First-principles data

intermetallic RhAl3 (P4/mmm), (110)-oriented surface, 4.0 Å thick; GGA-PBEsol; surface formation energy 1.65 J/m2
beta-GaAlO3, (100)-oriented surface, 17.7 Å thick; SevenNet-l3i5 (machine-learned potential); surface formation energy 0.65 J/m2
H2 Mg2 O3 (P-3m1), neutral O interstitial (O_{i}), 28-atom cell, μi = μi(pure element); r²SCAN (remark: doubtful: it includes the strain energy of another functional's geometry); formation energy E_f 1.82 eV
Al3 As2 P1 (I-4m2); HSE06@PBE; computed E_gap 2.09 eV